## Hf₄GePN₂ (space group P6̄m2), neutral helium interstitial defect, relative to the pure elements, supercell of 32 atoms
MACE-MPA-0 (machine-learned potential) results
formation energy: 0.46 eV

## Ga₄AlAs₅ (space group Imm2), (100) face, film thickness 6.0 Å
PBEsol results
CBM depth below vacuum: 4.91 eV

## NiCuAl (space group I4mm), neutral nitrogen interstitial defect, cell size N_atoms = 27
r2SCAN results
electronic DOS in a window of about ±0.4 eV centered on the Fermi energy: 0.373 states/eV per atom

## Hf6InN (space group R-3), (11-20) surface, 4.2 Å film
HSE06 results
remark: doubtful: it includes the strain energy of another functional's geometry
specific surface energy: 2.00 J m⁻²